Computed values

According to GGA-PBE, trigonal CdTiYSi2 (P3m1, no. 156) (remark: doubtful: it includes the strain energy of another functional's geometry) has an E_mix (ref. YTi2Si2 and YCd2Si2, both P-3m1) of -21.34 meV per atom.